Simulation summary

* IrPtZn₅ [P4/mmm]: DFT-r2SCAN N(EF) including spin-orbit coupling 0.28 per eV per atom, cohesive energy with SOC 2.96 eV atom⁻¹
* La₂Ni₂Rh [Immm]: DFT-r2SCAN bulk resistivity times mean free path along the axis where the product is largest 19.9 ×10⁻¹⁶ Ω m²
* Fe2TeSe3 [Pm]: DFT-r2SCAN elastic stiffness C46 -0.8 GPa
* InVSbO₆ [C2/c]: r2SCAN+U average volume per atom 11.5 A^3/atom